DFT results

When Cr_Al in ScAl₇N₈ [Cm, no. 8] (an ordered alloy, on the 2a site with 4 N neighbours at a mean 1.91 Å) is calculated with r2SCAN with HSE06 band edges (remark: less sure for a partly filled d or f shell; the host's gap may be too narrow; this method missed its lab check), the ε(+1/+2) − E_v is 1.01 eV, the E_c − ε(+1/+2) is 4.34 eV, the ε(0/+1) − E_v is 2.77 eV, the E_c − ε(0/+1) is 2.58 eV, the ε(−1/0) − E_v is 3.66 eV and the E_c − ε(−1/0) is 1.68 eV.
When an adatom of Ni on free-standing monolayer 1T-PtSe2 is calculated with dielectric-dependent range-separated hybrid r2SCAN (remark: such values missed their lab check), the ε(−1/0) − E_v is 1.84 eV, the E_c − ε(−1/0) is 0.63 eV and the defect level ε(0/-1) with respect to the vacuum level is -4.60 eV.
We ran HSE on Mn_W in 2H-WSe₂ (remark: less sure for a partly filled d or f shell; this method missed its lab check) and found that its ε(0/+1) − E_v is 0.35 eV, its E_c − ε(0/+1) is 1.17 eV, its ε(−1/0) − E_v is 0.87 eV and its E_c − ε(−1/0) is 0.65 eV.
We ran r2SCAN with HSE06 band edges on interstitial Au in ZnInGaO4 [R3m] (remark: a lower state may be missing; the guest may have taken a host atom's site; spin-orbit coupling matters here, and is left out; less sure for a partly filled d or f shell; an unsure finite-size correction; the host's gap may be too narrow) and found that its ε(+1/+3) − E_v is 0.90 eV and its E_c − ε(+1/+3) is 2.13 eV.
When interstitial Zn in In4AsP3 [P-43m] (an ordered alloy) is calculated with r2SCAN+rVV10 with HSE06 band edges (remark: a lower state may be missing), the ε(+1/+2) − E_v is 1.05 eV and the E_c − ε(+1/+2) is 0.09 eV.
We ran r2SCAN+rVV10 + SOC on a single B atom adsorbed on a suspended h-BN monolayer (remark: such values missed their lab check) and found that its ε(0/+1) − E_v is 1.40 eV, its defect level ε(+1/0) with respect to the vacuum level is -4.64 eV, its ε(−1/0) − E_v is 3.85 eV and its defect level ε(0/-1) with respect to the vacuum level is -2.19 eV.
When nitrogen incorporated in place of oxygen in an amorphous oxide of In, Ga and Zn in the atomic ratio 1:4:1 (mean over 3 sites with 1 In + 2 Ga around the replaced O) is calculated with HSE (remark: a learned potential made the glass; not checked against measurements, and a related check on crystals missed), the ε(−1/+1) − E_v is 1.86 eV.
When Asᵢ in GaP is calculated with r2SCAN with HSE06 band edges (remark: a lower state may be missing; a charge may not be stable; the guest may have taken a host atom's site), the ε(+1/+2) − E_v is 0.12 eV and the E_c − ε(+1/+2) is 2.14 eV.
We ran HSE on C_O in polar orthorhombic HfO₂ [Pca2₁, no. 29] (in its lowest form at each charge) (remark: not checked against measurements) and found that its ε(−1/+1) − E_v is 3.07 eV, its pressure coefficient of the (+1/-1) transition level relative to the valence band maximum is 3 meV/GPa and its pressure coefficient of E_C − ε(+1/-1) is 6 meV/GPa.
We ran G₀W₀@r2SCAN + r2SCAN relaxation energies on Er on C's site in 3C-SiC [F-43m] (remark: an unsure finite-size correction; not converged with the cell's size; not checked against measurements; 4f levels left out) and found that its ε(+3/+4) − E_v is 0.25 eV and its ε(+2/+3) − E_v is 1.11 eV.
When Cu_Li in trigonal LiNbO₃ is calculated with G₀W₀@r2SCAN + r2SCAN relaxation energies (remark: less sure for a partly filled d or f shell; the host's gap is unsure; a doubtful quasiparticle; not converged with the cell's size; not checked against measurements), the ε(0/+1) − E_v is 3.79 eV.
When Au on Ge's site in diamond-cubic Ge [Fd-3m] (net spin 0 μB at charge -1 and 1 μB at charge -2) is calculated with r²SCAN (remark: the spin is unsure; one charge would lose its carrier to a band; this method missed its lab check), the ε(−2/−1) − E_v is 0.50 eV and the E_c − ε(−2/−1) is -0.05 eV. Experiment gives Ge (Fd-3m) a defect level above the valence band of 0.15 eV (for Au, acceptor, second gold level Au(2)) and a defect level below the conduction band of 40 meV (for Au, acceptor, Au2- level).